Formula, Space group, System, Theory, Remark, Result
alpha-aluminum(III) oxide, -, "interstitial Pt atom, charge 0, atom: Al with 3 O at 1.73 to 1.83 Å and 1 Pt at 2.20 Å, 2.2 Å from the defect", HSE06 ΔSCF on r2SCAN geometries, "such values missed their lab check, which had only other elements", Al 2p core-level binding energy shift from the defect-free crystal -0.56 eV
amorphous Al2O3 on (-201) β-Ga2O3, -, Al atom (bonded to 4 O at 1.74 to 1.77 Å; 4.8 Å into the amorphous Al2O3 from the interface) in a stack, PBEsol ΔSCF on HSE06 geometries, atoms' shifts narrowly missed their lab check; one small model of the interface; the glass has partly ordered; the frozen core made Al's shifts 12% off in test molecules, "Al 2p binding energy shift relative to the average inside the amorphous Al2O3 -0.32 eV; Al 2p XPS shift (initial-state part, referenced to the average peak position inside the amorphous Al2O3 film) -0.31 eV; electronic relaxation contribution to the Al 2p BE shift from the average over interior aluminum atoms of the amorphous Al2O3 -0.01 eV"
Al2O3/In-terminated InAs(001), -, Al atom (bonded to 4 O at 1.75 to 1.77 Å; 1.9 Å into the amorphous Al2O3 from the interface) in a stack, r2SCAN ΔSCF on HSE06 geometries, atoms' shifts narrowly missed their lab check; one small model of the interface; the frozen core made Al's shifts 12% off in test molecules, Al 2p binding energy shift relative to the average inside the amorphous Al2O3 -0.75 eV
w-aluminium nitride, -, "Hg atom occupying an Al lattice site, charge -1, atom: Al with 4 N at 1.83 to 1.91 Å, 3.1 Å from the defect", r2SCAN ΔSCF, "such values missed their lab check, which had only other elements", Al 2p core-level binding energy shift from the defect-free crystal -0.66 eV; initial-state term of ΔE_B(Al 2p) (defective minus perfect crystal) -0.64 eV; final-state contribution to the Al 2p core-level shift relative to the perfect crystal -0.02 eV
fully strained Al0.25Ga0.75N epilayer on GaN(0001), -, Al atom (bonded to 4 N at 1.83 to 2.29 Å; 2.7 Å from the defect's centre; 1.7 Å into the Al0.25Ga0.75N from the interface at the N face (000-1) of GaN) at an N vacancy (charge +3; 0.9 Å into the GaN from the interface at the N face (000-1) of GaN) in a stack, r2SCAN ΔSCF on HSE06 geometries, atoms' shifts narrowly missed their lab check; one small model of the interface; the alloy is an ordered stand-in; the frozen core made Al's shifts 12% off in test molecules, Al 2p core-level shift (CLS) from the mean binding energy inside the Al0.25Ga0.75N in the absence of the defect 1.53 eV
amorphous Al2O3 capped with amorphous ZrO2, -, Al atom (bonded to 4 O at 1.81 to 1.97 Å; 1.6 Å from the defect's centre; 2.0 Å into the amorphous Al2O3 from the interface) at an O vacancy (charge 0; 0.3 Å into the amorphous Al2O3 from the interface) in a stack, HSE06 ΔSCF, atoms' shifts narrowly missed their lab check; one small model of the interface; the frozen core made Al's shifts 12% off in test molecules, Al 2p binding energy shift with respect to the same atom without the defect -0.68 eV
amorphous Al2O3 capped with amorphous HfO2, -, Al atom (bonded to 4 O at 1.74 to 1.75 Å; 5.6 Å into the amorphous Al2O3 from the interface) in a stack, PBEsol ΔSCF on HSE06 geometries, atoms' shifts narrowly missed their lab check; one small model of the interface; the frozen core made Al's shifts 12% off in test molecules, "Al 2p binding energy shift relative to the average inside the amorphous Al2O3 -0.24 eV; Al 2p XPS shift (initial-state part, referenced to the average peak position inside the amorphous Al2O3 film) -0.29 eV; electronic relaxation contribution to the Al 2p BE shift from the average over interior aluminum atoms of the amorphous Al2O3 0.05 eV"
Al2O3 on (0001)-oriented Al0.25Ga0.75N, -, Al atom (bonded to 4 O at 1.74 to 1.83 Å; 3.4 Å from the defect's centre; 1.9 Å into the amorphous Al2O3 from the interface at the N face (000-1) of Al0.25Ga0.75N) at an O vacancy (charge +2; 2.9 Å into the amorphous Al2O3 from the interface at the N face (000-1) of Al0.25Ga0.75N) in a stack, r2SCAN ΔSCF on HSE06 geometries, atoms' shifts narrowly missed their lab check; one small model of the interface; the glass has partly ordered; includes a wider rearrangement of the stack; atoms move off their sites; the frozen core made Al's shifts 12% off in test molecules; includes this model's interface dipole, Al 2p core-level shift (CLS) from the mean binding energy inside the Al0.25Ga0.75N in the absence of the defect 2.85 eV
TiN(001)/amorphous Al2O3/TiN(001), -, Al atom (bonded to 4 O at 1.79 to 1.82 Å; 2.7 Å into the amorphous Al2O3 from the electrode's outer plane) in a stack, PBEsol ΔSCF on r2SCAN geometries, "atoms' shifts narrowly missed their lab check; one small model of the interface; the stack has a lower, rebuilt form; the shift's zero is unsure by a few tenths of an eV; the frozen core made Al's shifts 12% off in test molecules", Al 2p binding energy shift relative to the average in amorphous Al2O3 at 3 to 5.5 Å from the metal 0.01 eV; initial-state Al 2p CLS relative to the average line 3 to 5.5 Å into the amorphous Al2O3 from the metal 0.18 eV; total minus initial-state Al 2p core-level shift (both relative to the mean line in amorphous Al2O3 at 3 to 5.5 Å from the metal) -0.17 eV
rhombohedral perovskite lanthanum aluminium oxide, -, "N atom occupying an O lattice site, charge -1, atom: Al with 1 N at 1.90 Å and 5 O at 1.92 to 1.93 Å, 1.9 Å from the defect", PBEsol ΔSCF on r2SCAN geometries, "such values missed their lab check, which had only other elements", Al 2p core-level binding energy shift from the defect-free crystal -0.52 eV
amorphous SiO2 capped with amorphous Al2O3, -, Al atom (bonded to 4 O at 1.73 to 1.78 Å; 4.8 Å from the defect's centre; 0.9 Å into the amorphous Al2O3 from the interface) at interstitial H (charge -1; 0.5 Å into the amorphous Al2O3 from the interface) in a stack, r2SCAN ΔSCF on HSE06 geometries, atoms' shifts narrowly missed their lab check; one small model of the interface; includes a wider rearrangement of the stack; the frozen core made Al's shifts 12% off in test molecules; not converged with the cell's size, Al 2p binding energy shift with respect to the same atom without the defect -0.34 eV
m-HfO2(001) between two Ti3AlC(001) contacts, -, Al atom (bonded to 1 O at 1.87 Å and 8 Ti at 2.76 to 3.04 Å; in the electrode's outer plane) in a stack, LAK ΔSCF on r2SCAN geometries, atoms' shifts narrowly missed their lab check; one small model of the interface; the stack's own moments are left out; the frozen core made Al's shifts 12% off in test molecules, ΔE_B(Al 2p) relative to the mean line inside the electrode 0.44 eV
monoclinic hafnium zirconate (HfZrO4), No. 7, "C atom occupying an O lattice site complexed with an Al atom occupying a Zr lattice site, polar orthorhombic phase, Hf and Zr in alternate (001) planes, charge +3, on the O site with 2 Zr at 2.04 to 2.16 Å and 1 Hf at 2.13 Å, atom: Al with 5 O at 1.80 to 2.33 Å, 1 C at 1.96 Å, 1 Hf at 2.89 Å and 1 Zr at 2.89 Å, part of the defect", r2SCAN ΔSCF, "such values missed their lab check, which had only other elements", Al 2p core-level shift with respect to Al_Hf in the -1 charge state -0.35 eV; initial-state contribution to the Al 2p core-level shift relative to substitutional Al on the Hf site in charge state -1 -0.30 eV; final-state screening term in ΔE_B(Al 2p) relative to Al_Hf(q = -1) -0.05 eV
hexagonal gallium mononitride, -, "Ga vacancy complexed with an Al atom occupying a Ga lattice site, charge -3, atom: Al with 4 N at 1.79 to 1.93 Å, part of the defect", HSE06 ΔSCF on r2SCAN geometries, "such values missed their lab check, which had only other elements", Al 2p core-level shift with respect to Al_Ga in the 0 charge state -1.55 eV
amorphous Al2O3 on amorphous In3GaZn2O8, -, Al atom (bonded to 5 O at 1.83 to 1.89 Å; 2.6 Å from the defect's centre; 4.9 Å into the amorphous Al2O3 from the interface) at interstitial H (charge +1; 4.1 Å into the amorphous Al2O3 from the interface) in a stack, PBEsol ΔSCF on HSE06 geometries, atoms' shifts narrowly missed their lab check; one small model of the interface; includes a wider rearrangement of the stack; the frozen core made Al's shifts 12% off in test molecules, "ΔE_B(Al 2p) referenced to the average line position inside the a-Al2O3 layer without the defect 0.56 eV; initial-state contribution to the Al 2p core-level shift relative to the mean line position inside defect-free amorphous Al2O3 0.55 eV; Al 2p final-state shift, referenced to the mean peak position in the interior of the pristine amorphous Al2O3 0.01 eV"
Al2O3 on In0.5Ga0.5As(110), -, Al atom (bonded to 4 O at 1.72 to 1.80 Å; 1.5 Å into the amorphous Al2O3 from the interface) in a stack, PBEsol ΔSCF on HSE06 geometries, atoms' shifts narrowly missed their lab check; one small model of the interface; the alloy is an ordered stand-in; the frozen core made Al's shifts 12% off in test molecules, "Al 2p binding energy shift relative to the average inside the amorphous Al2O3 -0.69 eV; Al 2p XPS shift (initial-state part, referenced to the average peak position inside the amorphous Al2O3 film) -0.39 eV; electronic relaxation contribution to the Al 2p BE shift from the average over interior aluminum atoms of the amorphous Al2O3 -0.30 eV"